Calculated properties

| Crystal | Symmetry | Case | Functional | Result |
|---|---|---|---|---|
| BaIn2 | P4/nmm | -4.5% uniaxial strain along [110], other dimensions held | PBE+D3 | ΔE vs. the undeformed cell 12.41 meV atom⁻¹; σ (uniaxial, tension positive) -2.790 GPa |
| Au3Ag2In2Bi3 | C2/m | +3% shear strain between [100] and [010] | PET-OMat-S (machine-learned potential) | ΔE vs. the undeformed cell 0.673 meV atom⁻¹; tangential stress 0.258 GPa |